First-principles data

Crystal  Symmetry  Method  Result
ScHfZn6 intermetallic  Amm2, No. 38  r2SCAN  NN Zn–Zn separation 2.62 angstrom; first-neighbor distance r(Hf–Zn) 2.79 angstrom; first-neighbor distance r(Sc–Zn) 2.81 angstrom
rubidium technetium hydride (Rb2TcH9)  P-62m, No. 189  r2SCAN  elastic constant C11 26.9 GPa; elastic constant C12 14.1 GPa; elastic constant C13 11.7 GPa; elastic constant C33 24.7 GPa; elastic constant C44 8.0 GPa
La2Ni2Si  Immm  r2SCAN  3p orbital population per Si atom (occupied states) 3.0; normalized first moment of the occupied Si 3p projected density of states about E_F -2.83 eV
Ca5Sb3Br  P6_3/mcm, No. 193  r2SCAN+rVV10  heat of formation -1.45 eV/atom